| formula | space group | system | method | remark | result |
|---|---|---|---|---|---|
| orthorhombic Sc4Nb6Ge5As | No. 38 | far configuration | r²SCAN | - | shortest distance between the two As atoms 5.411 Å |
| KCaBiI6 | P312 | - | GGA-PBEsol | - | bulk modulus 10 GPa |
| monoclinic Ir2Co(100) surface | No. 12 | film thickness 14.0 Å | HSE | - | net magnetic moment 1.1 μB/atom |
| tetragonal CdZn3S2Te2 | No. 115 | point defect As_S, 1 of 8 replaced | mBEEF | - | theoretical widest gap near the Fermi level 1.388 eV; theoretical gap between filled and empty levels 0.000 eV |
| orthorhombic Zr6Zn5In(001) surface | No. 71 | film thickness 19.6 Å | HSE | doubtful: it includes the strain energy of another functional's geometry | surface energy 1.8 J/m2 |
| cubic HfNH(110) surface | No. 216 | film thickness 8.7 Å | HSE | - | electron affinity 2.5 eV |
| ScV2B6 | P6/mmm | (10-10) surface, 4.5 Å film | GGA-PBEsol | - | work function 5.3 eV |
| TaWMoP3 | P-6m2 | Cr substituting for Mo, 1 in 6 | HSE | - | density of states within about 0.4 eV of the Fermi level 0.364 states/eV per atom |
| tetragonal CaRh2GeP | No. 107 | - | r²SCAN | - | density of states within about 0.4 eV of the Fermi level 0.470 states/eV per atom |
| tetragonal LaRuIrP2(100) surface | No. 129 | film thickness 4.2 Å | HSE | doubtful: it includes the strain energy of another functional's geometry | surface energy 1.6 J/m2 |
| monoclinic Ti4VO8 | No. 12 | point defect Va_Ti^{0} (site 3 of 3), supercell of 26 atoms | r2SCAN+rVV10 | - | density of states within about 0.4 eV of the Fermi level 0.244 states/eV per atom; spin polarisation near the Fermi level -19.42 %; net spin moment of the cell 1.148 μB; largest spin moment on one atom 1.278 μB |
| Ba3Zn2Ge4 | - | (110) film, around 8 Å in thickness, indices relative to the ordered structure's axes | GGA-PBEsol | - | work function 3.0 eV |
| tetragonal W5RuIr4 | No. 123 | - | PET-OMat-S (machine-learned potential) | - | elastic constant C44 201.6 GPa; Poisson's ratio (Hill average) 0.276; longitudinal speed of sound in a polycrystal 5.266 km/s; transverse speed of sound in a polycrystal 2.931 km/s; elastic Debye temperature 392.7 K |
| YPtP | P-6m2 | (11-20) surface, 12.2 Å film | HSE | - | work function 4.1 eV |
| tetragonal RuSn2 | No. 140 | - | r²SCAN | - | bulk modulus 133 GPa |
| orthorhombic CuHgSeBr | No. 51 | point defect Sb_Hg (site 2 of 2), 1 of 8 replaced | GGA-PBEsol | doubtful | net spin moment of the cell 0.351 μB; largest spin moment on one atom 0.054 μB |
| tetragonal MgY2Au(110) surface | No. 123 | film thickness 7.8 Å | mBEEF | - | density of states within about 0.2 eV of the Fermi level 0.923 states/eV per atom |
| orthorhombic Bi2OSF2 | No. 26 | point defect Sn_Bi (7-fold site), 1 of 8 replaced | rVV10 | - | theoretical widest gap near the Fermi level 1.249 eV; theoretical gap between filled and empty levels 0.112 eV |
| Ba5Ga | P4/mmm | (110) surface, 11.7 Å film | GGA-PBEsol | - | density of states within about 0.2 eV of the Fermi level 1.617 states/eV per atom |
| triclinic K2Sn4SeS7 | No. 1 | - | HSE | - | formation energy -0.7 eV/atom |
| monoclinic HfZr2TiS2O6 | No. 5 | - | GGA-PBEsol | doubtful | hole mass (harmonic mean over directions) 0.891 m_e |
| MgZnSe2 | I-42d | (110) surface, 4.1 Å film | r²SCAN | - | ionization energy 6.4 eV |
| PdCu2In | P4/mmm | Pt substituting for Cu, 1 in 16 | SevenNet-0 (machine-learned potential) | - | substitution energy -0.6 eV |
| Zr2Ni2Ag | P4/mbm | - | DFT-LDA | - | theoretical band gap 0.0 eV |
| tetragonal NiCu4Al5 | No. 123 | - | r2SCAN+rVV10 | - | formation energy -0.3 eV/atom |
| NaCl-type ThN(001) surface | - | film thickness 15.4 Å | HSE | - | theoretical band gap 0.0 eV |
| trigonal NaFeAlH6 | No. 149 | point defect F_i^{0}, 72-atom supercell, elemental reference states | GGA-PBEsol | - | formation energy -3.6 eV |
| hexagonal ZrTiGe(10-10) surface | No. 189 | film thickness 6.1 Å | r²SCAN | - | surface energy 2.3 J/m2 |
| BaZrP2 | C2/m | - | GGA-PBEsol | - | volume 24 Å³/atom |
| orthorhombic Ta5V5Si6 | No. 38 | point defect N_i^{0}, supercell of 32 atoms | r²SCAN | - | density of states within about 0.4 eV of the Fermi level 0.579 states/eV per atom |
| triclinic Ga8Te2Se3S3 | No. 1 | point defect Vac_Te^{0} (site 2 of 2), supercell of 32 atoms | r2SCAN+D3(BJ) | - | theoretical widest gap near the Fermi level 0.458 eV; theoretical gap between filled and empty levels 0.458 eV |
| MgO | Fm-3m | Pd substituting for Mg, 1 in 27 | r2SCAN+D3(BJ) | - | net spin moment of the cell 2 μB; largest spin moment on one atom 1.306 μB |